With a test of r2SCAN's magnetic order (no splitting calculated), we obtain for hexagonal iron monoselenide in P6_3/mmc, no. 194 an average altermagnetic splitting ⟨ΔE⟩ from HSE06 of 0.000 eV.
Calculations on monoclinic V2AlO5 in C2/c, no. 15 with hybrid DFT (HSE06) yield an average altermagnetic splitting ⟨ΔE⟩ from HSE06 of 0.126 eV.
Calculations on monoclinic Ru3Ba2O8 in C2/m, no. 12 with a test of r2SCAN's magnetic order (no splitting calculated) (remark: not an altermagnet) yield an average altermagnetic splitting ⟨ΔE⟩ from HSE06 of 0.000 eV.
With a test of r2SCAN+U's magnetic order (no splitting calculated), we obtain for monoclinic LiCrO2 (lithium chromite) in C2/c, no. 15 (remark: not an altermagnet) an average altermagnetic splitting ⟨ΔE⟩ from HSE06 of 0.000 eV.